Calculations on a Zn atom (bonded to 4 O; 3.32 Å from the defect) at an O vacancy holding one H (charge +1; as H on metal; the missing O was bonded to 1 Ga and 2 Zn; nearest metals Zn at 2.1 Å, Ga at 2.2 Å, Zn at 2.5 Å, Zn at 3.3 Å and Ga at 3.8 Å) in underdense amorphous InGaZnO4 of density 5.53 g/cm³ with r²SCAN (remark: such values missed their lab check; a learned potential made the glass; includes a lasting rearrangement of the glass) yield a ⁶⁷Zn NMR quadrupolar coupling parameter C_Q of 28.6 MHz and an asymmetry parameter η of the electric field gradient tensor of 0.80.